Computed values

Sr2C3 in C2/m by r2SCAN -> K0 69 GPa
NiAs-type CoSb in P63/mmc, (10-11) surface by RPBE -> RPBE molecular adsorption energy of H2 -0.06 eV
ZnIn4As4Te in I-4 by r2SCAN -> volume per atom 28.5 Å³ per atom
NbGaGe in Cmcm by BEEF-vdW -> volume per atom 16.7 Å³ per atom
AgHfTe in P4/nmm by r2SCAN -> ΔEf -0.27 eV per atom
CuC12As4N12F31(0 1 1) surface in P1 by r2SCAN+rVV10 (remark: perhaps lowered by a distortion) -> surface energy 0.21 J m⁻²
Nb8O in Fmmm by r2SCAN -> net magnetization 0.00 μB/atom
BaPbF6 in R-3m by r2SCAN -> ρ 6.00 g/cm³, ΔE vs. competing phases 12 meV per atom, cohesive energy 4.22 eV per atom